Calculated properties

Calculations on ordered Cd$_{0.5}$Hg$_{0.5}$Te (P$\bar{4}$m2, tetragonal) with DFT (LDA) yield a V/N of 32.9 Å³/atom.

Calculations on zinc-blende AlP with DFT-PBEsol yield a V/N of 20.4 Å³/atom.